Simulation summary

Q: What does rev-vdW-DF2 give for AlBNP (C2/m)?
A: The mean electron effective mass is 0.57 electron masses.

Q: What does HSE06 hybrid DFT give for LiLa2NbO6 (R3)?
A: The mean electron effective mass is 2.08 electron masses.

Q: What does r2SCAN meta-GGA give for tetragonal Ag2AsInS4 (I-4, tetragonal) (remark: doubtful)?
A: The mean electron effective mass is 0.56 electron masses.

Task: estimate the SCAN result for hexagonal HfSSe (P63mc, hexagonal).
Answer: mean electron effective mass 0.56 electron masses

Task: estimate the vdW-DF result for LiTaO3 (R-3c) (remark: doubtful).
Answer: mean electron effective mass 0.63 electron masses

Task: estimate the DFT (PBEsol) result for rhombohedral F3K3O3Te (R3, rhombohedral) (+1.5% biaxial strain in the (0001) plane).
Answer: mean electron effective mass 0.77 electron masses

Q: What does r2SCAN meta-GGA give for tetragonal Ba2ScAgO4 (barium scandium silver oxide) (P4/mmm, tetragonal)?
A: The mean electron effective mass is 1.54 electron masses.

Task: estimate the DFT (PBEsol) result for monoclinic La4PdO7 (lanthanum palladium oxide) (C2/m, monoclinic) (-3% uniaxial strain along [100]) (remark: doubtful: the gap is so narrow that the bands may be inverted).
Answer: mean electron effective mass 0.47 electron masses

Q: What does DFT (PBEsol) give for orthorhombic LaSc3O6 (lanthanum scandium oxide) (Imm2, orthorhombic) (+1% biaxial strain in the (010) plane)?
A: The mean electron effective mass is 1.73 electron masses.

Q: What does BEEF-vdW give for LiAl2TaO6 (R-3)?
A: The mean electron effective mass is 1.75 electron masses.

Task: estimate the HSE06+D3 result for monoclinic C6H14N2 (P21/c, monoclinic).
Answer: mean electron effective mass 1.16 electron masses

Task: estimate the WC result for orthorhombic Na2SiSrTe4 (I222, orthorhombic).
Answer: mean electron effective mass 0.35 electron masses

Q: What does vdW-DF-cx give for CdCN2 (R-3m) (-2.4% biaxial strain in the (0001) plane, other dimensions held)?
A: The mean electron effective mass is 0.71 electron masses.

Q: What does DFT (PBEsol) give for NaCdI3 (R-3) (+2% biaxial strain in the (0001) plane)?
A: The mean electron effective mass is 0.25 electron masses.

Task: estimate the rev-vdW-DF2 result for orthorhombic tin monoxide (SnO) (Pca21, orthorhombic) (+3% uniaxial strain along [100]).
Answer: mean electron effective mass 0.58 electron masses

Q: What does mBJ give for rhombohedral ClCsF6 (R-3, rhombohedral) (remark: doubtful)?
A: The mean electron effective mass is 5.61 electron masses.

Task: estimate the HSE06 hybrid DFT result for monoclinic ordered CdHf0.5Zr0.5N2 (P2/m, monoclinic) (remark: doubtful).
Answer: mean electron effective mass 0.76 electron masses

Task: estimate the DFT-LDA result for monoclinic C14H8Se2 (P21/c, monoclinic) (+2% biaxial strain in the (100) plane).
Answer: mean electron effective mass 2.26 electron masses

Q: What does DFT (PBEsol) give for orthorhombic Cs2TlAs (cesium thallium arsenide) (Amm2, orthorhombic)?
A: The mean electron effective mass is 0.54 electron masses.

Task: estimate the r2SCAN meta-GGA result for CaSnN2 (Pmmn).
Answer: mean electron effective mass 0.22 electron masses

Q: What does mTASK give for cubic intermetallic NaSrHgBi (F-43m, cubic)?
A: The mean electron effective mass is 0.25 electron masses.

Q: What does GFN1-xTB (tight binding) give for orthorhombic ordered Mo0.25W0.75S2 (Imm2, orthorhombic) (-1% uniaxial strain along [100])?
A: The mean electron effective mass is 0.80 electron masses.

Q: What does DFT (PBEsol) give for monoclinic TlAgCdS2 (thallium silver cadmium sulfide) (P2/c, monoclinic)?
A: The mean electron effective mass is 0.39 electron masses.

Task: estimate the DFT (PBEsol) result for tetragonal ordered Mg0.2Zn0.8S0.2Te0.8 (I-4m2, tetragonal) (+1.5% uniaxial strain along [110]).
Answer: mean electron effective mass 0.11 electron masses

Task: estimate the DFT-LDA result for Pb4AtI7 (Cm).
Answer: mean electron effective mass 0.26 electron masses

Task: estimate the AK13 result for Sn2TiS4Se2 (P3m1).
Answer: mean electron effective mass 0.71 electron masses

Task: estimate the r2SCAN meta-GGA result for monoclinic AsP3S8Se8Tl4 (C2, monoclinic).
Answer: mean electron effective mass 0.35 electron masses

Q: What does DFT (PBEsol) give for Ba3Sn2GeF18 (R32)?
A: The mean electron effective mass is 0.81 electron masses.

Task: estimate the HLE16 result for rhombohedral C7Si4Ti3 (R3m, rhombohedral) (+1.6% biaxial strain in the (0001) plane) (remark: doubtful).
Answer: mean electron effective mass 1.00 electron masses

Q: What does DFT (PBEsol) give for orthorhombic hafnium silicate (HfSiO4) (Cmmm, orthorhombic) (on the lattice of TiSiO4)?
A: The mean electron effective mass is 0.59 electron masses.

Task: estimate the r2SCAN meta-GGA result for tetragonal KCuH3 (potassium copper hydride) (I4/mmm, tetragonal) (remark: doubtful).
Answer: mean electron effective mass 0.30 electron masses

Task: estimate the r2SCAN+D3(BJ) result for monoclinic C7H8N4Te (P21, monoclinic) (remark: doubtful).
Answer: mean electron effective mass 4.59 electron masses